{"compound": "[WO2(C2H4NO2)(OH)2]− in water", "system": "distorted octahedral, singlet, ligand bound by 1 amine N and 1 carboxyl O; ligand, in any protonation state: glycinate", "method": "ωB97M-V/SMD//B3LYP-D4 with no outer waters", "W–O(carboxyl) Wiberg bond index": 0.33, "W–ligand Wiberg bond order (amine N donor)": 0.26, "Wiberg bond order, W–oxo (minimum)": 1.56, "greatest Wiberg BO of any W–oxo bond": 1.62, "lowest W–hydroxide bond order (Wiberg)": 0.71, "greatest Wiberg bond index from W to a hydroxido ligand": 0.72}
{"compound": "[WO2(C2H4O2)(OH)2(H2O)]⁰(aq)", "system": "distorted octahedral, singlet, ligand bound by 1 carboxyl O, protonated at carboxyl O; ligand, in any protonation state: acetate", "method": "ωB97M-V/SMD//B3LYP-D4 with no outer waters", "W–O(carboxyl) Wiberg bond index": 0.20, "Wiberg bond order, W–oxo (minimum)": 1.48, "greatest Wiberg BO of any W–oxo bond": 1.71, "W–OH Wiberg bond index": 0.78, "Wiberg index of the tungsten–water bond": 0.23}